B migration along a Σ3 [1-10](112) symmetric tilt boundary of bcc-Mo
functional: RPBE
remark: the same calculation in r2SCAN missed its lab check
energy of the substitutional B above the most stable state of B there: 1.10 eV
energy of the interstitial B above the most stable state of B there: 0.00 eV

diffusion of B atoms along the Σ5 (310) symmetric tilt grain boundary ([001] tilt axis) in bcc W
functional: RPBE
remark: the same calculation in r2SCAN missed its lab check
energy of the substitutional B above the most stable state of B there: 2.66 eV
energy of the interstitial B above the most stable state of B there: 0.00 eV